Simulation summary

r2SCAN+rVV10 with HSE06 band edges gives the CoCr2O4(111) [Fd-3m]/4H SiC(10-10) heterointerface a VBO (film relative to the substrate) of -0.755 eV and a CBO (film relative to the substrate) of -0.0432 eV.